Simulation summary

PET-OMat-S (machine-learned potential) gives L21 VFe₂Al an E_form of -0.43 eV per atom.
BLYP predicts that a free-standing 2D crystal of ordered Sn₀.₂₅Ge₀.₇₅O (remark: doubtful) has an electron affinity χ of 2.60 eV.
MACE-MPA-0 (machine-learned potential) predicts that Bi substituting for Zr in Mg2Zr3O8 (P63mc) (1 in 6) has a ΔE_sub of 7.12 eV.
HSE06@PBE gives a sheet of Hf4Se3S5 (Cm) (1 layer) an ionization energy of 6.37 eV.
DFT (PBE) gives the (110) surface plane of bcc Nb (film 14.0 angstroms in thickness) a vacuum work function of 4.54 eV. Experiment gives it a work function of 4.33 eV ((110) face, photoelectric).
DFT (PBE) predicts that the (101̄0) surface plane of Fe-Pd compound FePd (R3̄m, no. 166) (film 6.3 angstroms in thickness) has a specific surface energy of 1.58 J/m².
DFT (LDA) predicts that beta-Ge3N4 (P63/m) (remark: doubtful: it includes the strain energy of another functional's geometry) has an E_form of -0.45 eV per atom. When Ge3N4 (phase not stated) is measured, the formation enthalpy is -15.1 kcal/mol (298 K).
DFT (PBEsol) gives Pd₆GeSi₂ (P31m, no. 157) an a-axis length of 6.527 angstrom and a lattice parameter c of 3.467 angstrom.
DFT (PBEsol) predicts that Sn substituting for Bi (site 2 of 3) in a sheet of Bi3SbTe6 (1 in 6) has a ΔE_sub of 0.28 eV.
r2SCAN+D3(BJ) predicts that ordered MoS₁.₅Se₀.₅ (P2₁/m, no. 11) has an average spacing between adjacent layers of 6.275 angstrom.
DFT (r2SCAN) predicts that ordered Mg₀.₂₅Cd₀.₅Zn₀.₂₅S (Pm, no. 6) has an a-axis length of 6.599 angstrom, a b-axis length of 4.025 angstrom and a lattice parameter c of 6.992 angstrom.
DFT (r2SCAN) gives ordered Ti₀.₅Zr₀.₅O₂ (P2₁, no. 4) (remark: doubtful: it includes the strain energy of another functional's geometry) an E_form of -3.52 eV per atom. In the lab, ZrTiO4 (Pbcn) shows a formation enthalpy of -2024.1 kJ/mol (298 K).
PET-OMat-S (machine-learned potential) gives cadmium-site magnesium (Mg_{Cd}) in cadmium telluride (CdTe) (P3m1, no. 156) (site fraction 1/18) a ΔE_sub of -0.84 eV.
HSE06@PBE predicts that the (001) surface of GeSiO4 (P21/c) (4.7 Å film) has a calculated E_g of 6.26 eV.
HSE06@PBE predicts that the (101̄0) surface plane of rubidium tin fluoride (Rb₂SnF₆) (P3̄m1, no. 164) (film 10.7 angstroms in thickness) has a calculated E_g of 7.64 eV.
MACE-MPA-0 (machine-learned potential) gives a neutral lutetium monovacancy (V_{Lu}) in Lu-Fe-Al compound Lu₂FeAl₃ (R3̄m, no. 166) (24-atom host supercell, chemical potentials taken from the elemental phases) a formation enthalpy of 2.17 eV.